DFT results

1. hexagonal Ti₄AuGeN₂ (space group No. 187): r2SCAN shear modulus 88.2 GPa, Young's modulus 229 GPa, Poisson ratio 0.30, density 7.79 g/cm³, hydrostatic bulk modulus 186 GPa, universal anisotropy index 0.05
2. tetragonal YMg₆Zn₂ (space group No. 123): r2SCAN nearest neighbours (Zn–Zn) 2.36 Å, nearest neighbours (Mg–Zn) 2.73 Å, nearest neighbours (Mg–Mg) 3.06 Å, nearest neighbours (Y–Zn) 3.28 Å